Simulation summary

Ta((CH3)3CN)(CH3NCH2)(N(CH3)2)2 adsorbed on Si-terminated TaSi2(10-12)
functional: rev-vdW-DF2
d_min(Ta–Si), adsorbate Ta to surface Si: 2.87 Å
d_min(Ta_ads-Ta_surf): 3.21 Å
d_min(C–Si), adsorbate C to surface Si: 1.93 Å
d_min(N–Ta), adsorbate N to surface Ta: 2.30 Å
d_min(N–Si), adsorbate N to surface Si: 1.89 Å
largest Ta-N bond length inside the adsorbate: 2.38 Å